{"formula": "Ti₅Si₃ contact to InP (100)", "xc": "r²SCAN with HSE06 band edges", "remark": "this method failed a lab check: a barrier's change between two contacts on one III–V crystal; this method failed a lab check: a barrier's change between two nitrides or other such compounds on Si or Ge", "electron barrier [eV]": 0.508, "hole barrier [eV]": 0.828}
{"formula": "MgPd₂", "sg": "I4/mmm, no. 139", "xc": "r²SCAN", "bulk modulus [GPa]": 126}
{"formula": "cubic PrB₆ (111)/rhombohedral YOF (0001) stack", "xc": "r²SCAN+rVV10", "shortest distance across [Å]": 2.47, "interface dipole [eV]": 0.883}
{"formula": "cubic CaO (100)/orthorhombic BaTiO₃ (010)", "xc": "r²SCAN+rVV10 with HSE06 band edges", "valence offset (film less substrate) [eV]": 1.32, "conduction offset (film less substrate) [eV]": 3.11}
{"formula": "orthorhombic LaAsTe (001) covered by tetragonal Sn (110)", "xc": "r²SCAN+rVV10 with HSE06 band edges", "remark": "this method failed a lab check: a barrier's change between two metals on one substrate", "electron barrier [eV]": 0.0461, "hole barrier [eV]": 0.409}
{"formula": "tetragonal W₅Si₃ (110)/tetragonal Mo₅Si₃ (110) stack", "xc": "r²SCAN+rVV10", "work of separation [J/m²]": 5.61, "shortest distance across [Å]": 2.51, "contact potential [eV]": -0.184}
{"formula": "Pm-3m ScAl3(100) on P42/mnm GeO2(100)", "xc": "r²SCAN+rVV10 with HSE06 band edges", "remark": "this method failed a lab check: a barrier's change between two metals on one substrate", "electron barrier [eV]": -0.239, "hole barrier [eV]": 3.99}
{"formula": "body-centered tetragonal In (001)/orthorhombic ZnSiN₂ (010) stack", "xc": "r²SCAN+rVV10", "shortest distance across [Å]": 2.19, "interface dipole [eV]": -0.547}
{"formula": "cubic SrTiO₃ (110)/monoclinic Al₂O₃ (100)", "xc": "r²SCAN+rVV10 with HSE06 band edges", "valence offset (film less substrate) [eV]": -0.395, "conduction offset (film less substrate) [eV]": -3.70}
{"formula": "Fm-3m KF(100) on Pnma NdBO3(100)", "xc": "r²SCAN+rVV10", "work of separation [J/m²]": 0.721, "shortest distance across [Å]": 2.33, "interface dipole [eV]": -2.33}
{"formula": "Ti₅Ga₂N(110)", "sg": "I4/mmm, no. 139", "xc": "r²SCAN", "work function [eV]": 4.1}
{"formula": "orthorhombic Sr₃GeO (100)/tetragonal LaOF (100) stack", "xc": "r²SCAN+rVV10", "work of separation [J/m²]": 1.18, "shortest distance across [Å]": 2.37, "interface dipole [eV]": 0.897}
{"formula": "trigonal ZrTe₂ (0001)/4H-CdBr₂ (0001) stack", "xc": "r²SCAN+rVV10", "remark": "this method failed a lab check: work of separation", "work of separation [J/m²]": 0.255}
{"formula": "cubic ZnS (111)A covered by Heusler Co₂MnSn (111)", "xc": "r²SCAN+rVV10 with HSE06 band edges", "remark": "this method failed a lab check: a barrier's change between two metals on one substrate", "electron barrier [eV]": 1.44, "hole barrier [eV]": 1.97}
{"formula": "P4/mmm CoPt(001) on P42/nmc ZrO2(001), fit 2", "xc": "r²SCAN+rVV10", "remark": "this method failed a lab check: work of separation", "work of separation [J/m²]": 1.95}
{"formula": "cubic ScN (100)/monoclinic Nb₂O₅ (111) stack", "xc": "r²SCAN+rVV10", "work of separation [J/m²]": 1.74, "shortest distance across [Å]": 2.05, "interface dipole [eV]": -1.38}